DFT results

Task: estimate the DFT (PBEsol) result for FrGaTe2 [P63/mmc, no. 194].
Answer: volume 34 Å³ per atom

Q: What does DD-r2SCANH give for ZnCdAl2Br8 [P1, no. 1] (same cell size and shape as ZnCdAl2Cl8)?
A: The theoretical smallest direct gap is 4.954 eV.

Task: estimate the PET-MAD-S 1.6 (machine-learned potential) result for CuAgCl2 [P-4m2].
Answer: volume 22 Å³ per atom

Task: estimate the DFT (PBEsol) result for Ti4Co3Cu [Pmmm].
Answer: formation energy -0.3 eV per atom